Simulation summary

We ran HSE06 on CaZr4S8 in No. 166 and found that its calculated band gap is 0.00 eV. We ran r2SCAN on ordered Mn5Sn1.5Si1.5 in No. 189 and found that its volume is 15.1 Å³ per atom. We ran r2SCAN on Cr3RhN in Pm-3m (no spin) and found that its density is 8.37 g/cm³, its cohesive energy is 4.22 eV/atom and its states at Fermi level is 1.385 per eV per atom. When Ag3AsSe3 in No. 161 is calculated with HSE06, the calculated least direct gap is 1.89 eV and the calculated band gap with spin-orbit coupling is 1.46 eV. We ran a fit to the RPA's screening (on r2SCAN's bands) on Rb3TaO4 in I-42m and found that its inverse range of the screening is 1.29 Å⁻¹. We ran r2SCAN on the NbPt3 (12-2) surface in No. 11 and found that its work function is 5.03 eV. When Ag2HgGeTeSe3 in No. 8 is calculated with derived from HSE06, and from the study of doping limits (r2SCAN+rVV10, against HSE06's band edges), the span between the two doping limits is 0.35 eV. When SmCu6In6 in No. 71 is calculated with r2SCAN, the volume is 17.6 Å³ per atom. We ran the study of adsorption in HSE06 (starting from r2SCAN's structures) on the (20-1) surface of Ca2NiGe2 in C2/m and found that its adsorption energy of H by HSE06 is -0.471 eV, its adsorption energy of CO by HSE06 is -1.23 eV and its adsorption energy of H less that of CO by HSE06 is 0.76 eV. When Y3GaO6 in No. 36 is calculated with HSE06, the energy of formation is -3.30 eV per atom. We ran the study of adsorption in HSE06 (starting from r2SCAN's structures) on the Nb4SiC3 MAX phase (10-10) surface and found that its adsorption energy of O by HSE06 is -1.107 eV. We ran r2SCAN on GdNi2Ge2 in No. 139 and found that its elongation of the equilibrium shape is 1, its flatness of the equilibrium shape is 1.41, its mean surface energy of the equilibrium shape is 1.309 J/m², its formation energy of a 5 nm particle is -0.521 eV per atom and its sphericity of the equilibrium shape is 0.91. We ran r2SCAN on SmCuCd in No. 189 and found that its shear modulus is 28 GPa and its Young's modulus is 75 GPa. When SrPdSi in No. 194 is calculated with r2SCAN, the volume is 23.6 Å³ per atom. We ran the study of a defect (r2SCAN, against HSE06's band edges) on a Cu atom occupying a Mg lattice site in rock salt magnesium sulfide and found that its defect's formation energy in mid-gap, under the growth that favours it is 0.67 eV. We ran r2SCANh on HgCd8Be7O16 in No. 82 and found that its volume is 10.9 Å³ per atom. We ran r2SCAN on Cr23C6-type Mo2Co21B6 and found that its shear modulus is 115 GPa and its Young's modulus is 299 GPa. We ran r2SCAN on the Bi16ZrO19(SO3)7 (01-1) surface in No. 1 (remark: perhaps lowered by a distortion) and found that its surface energy is 0.43 J/m². We ran HSE06+D3 on Hg2Ga(BC4N4)3(CN)4 in No. 156 and found that its calculated band gap with spin-orbit coupling is 6.06 eV, its density is 2.29 g/cm³ and its energy above competing phases is 711 meV/atom. We ran r2SCAN+rVV10 on the ruthenium tetracarbonyl (010) surface in No. 72 and found that its ionization potential is 5.74 eV. We ran r2SCAN on Mg32Rh31PbSi32 in No. 8 and found that its density is 5.66 g/cm³, its energy above competing phases is 19 meV/atom, its cohesive energy is 4.62 eV/atom and its states at Fermi level is 0.35 per eV per atom. We ran HSE06 with spin-orbit coupling where it matters, averaged at 300 K, over all directions on Ag4CdGe2S7 in Cc and found that its mean hole mass in HSE06 is 1.59 mₑ. We ran r2SCAN+rVV10 on the BaZnBiAs (103) surface in No. 139 and found that its surface energy is 0.63 J/m². When a Mn atom occupying a Si lattice site in alpha-silicon nitride is calculated with the study of a defect in DD-RSH-CAM (with r2SCAN's lattice and size correction), the defect's donor level by DD-RSH-CAM, below the conduction-band bottom is 6.53 eV, the defect's acceptor level by DD-RSH-CAM, above the valence-band top is 1.69 eV and the defect's deepest level by DD-RSH-CAM, from the nearer band edge is 3.42 eV. We ran r2SCAN+rVV10 on ScTe5 in No. 63 and found that its energy of the cheapest swap of two unlike atoms is 1.73 eV. When the (112) surface of LaCoIn4 in Cmcm is calculated with r2SCAN, the adsorption energy of whole N2 in r2SCAN is -1.19 eV. When CaCoOSe in No. 186 is calculated with r2SCAN+rVV10, the energy of formation is -1.78 eV per atom. When the HfMoO4 (011) surface in No. 14 is calculated with r2SCAN+rVV10, the surface energy is 1.57 J/m². We ran HSE06 on CdIn4As4Se in No. 160 and found that its complexity factor of the holes in HSE06 is 1.6, its hole mass in HSE06, in the lightest direction is 0.20 mₑ, its hole mass in HSE06, in the heaviest direction is 7.76 mₑ, its least vertical distance from the holes' band to the next, near its edge, in HSE06 is 0.13 eV, its assured complexity factor of the holes in HSE06 is 1.6 and its assured density-of-states mass of the holes in HSE06 is 0.41 mₑ. When the Cu3SbTe4 (111) surface in No. 121 is calculated with r2SCAN+rVV10, the surface energy is 0.44 J/m². We ran HSE06 (on a learned potential's structures, which DFT didn't relax again where its forces were small, with any size correction from that potential's own relaxations, and in HSE06's lattice) on SrPdF4 in No. 140 (ion: F, by: vacancy, directions: 1) and found that its migration barrier for F by vacancies along the easiest path, by HSE06 is 0.312 eV. We ran r2SCAN on an isolated F solute atom in Zr2V2C3 in No. 12 and found that its heat of solution of F on C's site is -3.11 eV, its heat of solution of F on C's site at saturation is 1.80 eV and its change of volume by one atom of F on C's site is 1.2 Å³.